Computed values

According to PBE0, Zn₂Li₂Rb₂TeS₃ [C2] (remark: doubtful: it includes the strain energy of another functional's geometry) has an energy of mixing from RbLiZnTe2 and RbLiZnS2 in the I-4m2 structure of 23.12 meV/atom.